Formula; Space group; System; Functional; Remark; Adsorption energy of NH3 by RPBE [eV]
Bi5S8 (100); F-43m; -; RPBE; relaxed again to a volume 9% larger than its try's; -0.28
BiAlO2; P63/mmc; (10-10) surface; RPBE; -; -0.54